DFT results

Compound  Space group  Case  Theory  Remark  Result
La5GaAl2  I4/mcm  neutral Ga vacancy, 32-atom cell  r²SCAN  -  average DOS within approximately ±0.4 eV of the Fermi level 0.950 states/eV per atom
Mg2Si  P-62m  neutral Si interstitial, 54-atom cell  MS2  -  average DOS within approximately ±0.4 eV of the Fermi level 0.132 states/eV per atom
Ge$_{7}$Si$_{5}$C$_{2}$  R3m  -  PBEsol  -  average DOS within approximately ±0.4 eV of the Fermi level 0.122 states/eV per atom
TaMo$_{3}$Ge$_{7}$Si  Pm  Mn dopant on a Mo site ($\mathrm{Mn_{Mo}}$) (next to 9 Ge), 1 in 6  HSE06  doubtful: the cell isn't fully relaxed  average DOS within approximately ±0.4 eV of the Fermi level 0.140 states/eV per atom
MgScPd$_{6}$  P4/mmm  -  r2SCAN+SOC  -  average DOS within approximately ±0.4 eV of the Fermi level 0.788 states/eV per atom
Hf$_{3}$N  R-3c  Zr dopant on a Hf site ($\mathrm{Zr_{Hf}}$), 1 in 24  LDA  -  average DOS within approximately ±0.4 eV of the Fermi level 0.681 states/eV per atom
YPdGa$_{2}$Al$_{4}$  P4/mmm  -  MGGAC  -  average DOS within approximately ±0.4 eV of the Fermi level 0.209 states/eV per atom
CaGe$_{2}$P$_{2}$  C2/m  -  HSE06  -  average DOS within approximately ±0.4 eV of the Fermi level 0.074 states/eV per atom
NbO  Pm-3m  F substituting for O, 1 in 12  r2SCAN+D3(BJ)-ATM  -  average DOS within approximately ±0.4 eV of the Fermi level 0.443 states/eV per atom
Au$_{5}$Ag  P-6m2  Pt dopant on an Ag site ($\mathrm{Pt_{Ag}}$), 1 in 4  rMS-RPBEl  doubtful  average DOS within approximately ±0.4 eV of the Fermi level 0.350 states/eV per atom
Mn5Si3-type Y$_{5}$Si$_{3}$  -  Sb dopant on a Si site ($\mathrm{Sb_{Si}}$), 1 in 12  HSE06  -  average DOS within approximately ±0.4 eV of the Fermi level 0.449 states/eV per atom
Nb$_{2}$Ru  P-3m1  neutral missing Nb atom ($\mathrm{V_{Nb}}$) (next to 2 Nb and 6 Ru), 54-atom cell  PBEsol  -  average DOS within approximately ±0.4 eV of the Fermi level 0.622 states/eV per atom
Au$_{12}$AgZn$_{3}$  P4/mmm  -  LDA  -  average DOS within approximately ±0.4 eV of the Fermi level 0.287 states/eV per atom
HfTa5N6  P-3m1  -  PBEsol  -  average DOS within approximately ±0.4 eV of the Fermi level 0.305 states/eV per atom
CdSn2Te3  I4/mmm  -  r²SCAN  -  average DOS within approximately ±0.4 eV of the Fermi level 0.185 states/eV per atom
MgY$_{3}$Sc$_{3}$Se$_{8}$  R-3m  -  HSEsol  -  average DOS within approximately ±0.4 eV of the Fermi level 0.244 states/eV per atom
La2Ir3ZnGe4  C222  neutral La vacancy, 30-atom cell  r2SCAN+SOC  -  average DOS within approximately ±0.4 eV of the Fermi level 0.501 states/eV per atom
Nb$_{5}$Si$_{3}$  P6$_{3}$/mcm  Gd dopant on a Nb site ($\mathrm{Gd_{Nb}}$) (8-fold site), 1 in 20  PBEsol  -  average DOS within approximately ±0.4 eV of the Fermi level 0.740 states/eV per atom; spin polarisation in the vicinity of the Fermi level -0.34 %; total spin magnetic moment of the cell 7.157 μB; largest local magnetic moment (spin contribution) 6.855 μB
HfSnS$_{3}$Te  P3m1  As dopant on a S site ($\mathrm{As_{S}}$) (site 2 of 3), 1 in 12  r2SCAN+D3(BJ)  -  average DOS within approximately ±0.4 eV of the Fermi level 0.214 states/eV per atom
Nb$_{2}$CoIr$_{5}$  I4/mmm  -  LDA  -  average DOS within approximately ±0.4 eV of the Fermi level 0.572 states/eV per atom
L12 ScAl$_{3}$  Pm-3m  neutral missing Al atom ($\mathrm{V_{Al}}$), 32-atom cell  rSCAN  -  average DOS within approximately ±0.4 eV of the Fermi level 0.329 states/eV per atom
La$_{2}$Ag$_{3}$InAl$_{4}$  P-4m2  -  TM  -  average DOS within approximately ±0.4 eV of the Fermi level 0.468 states/eV per atom
Sr₆AuN  C2/m, #12  C-for-N substitution, site fraction 1/4  PBEsol  -  average DOS within approximately ±0.4 eV of the Fermi level 0.811 states/eV per atom
Ba$_{2}$Pt$_{3}$Ga  Pmm2  -  r2SCAN+SOC  -  average DOS within approximately ±0.4 eV of the Fermi level 0.495 states/eV per atom